AgAlSTe(110) surface (space group I2$_{1}$2$_{1}$2$_{1}$, #24), AgAlTe$_{2}$ termination above S, from the bulk band edges | HSE06 | ionization potential: 6.0 eV
yttrium iodide(0001) surface (space group R$\bar{3}$, #148), 3 I termination above 2 Y, from the bulk band edges | r2SCAN+rVV10 | ionization potential: 6.7 eV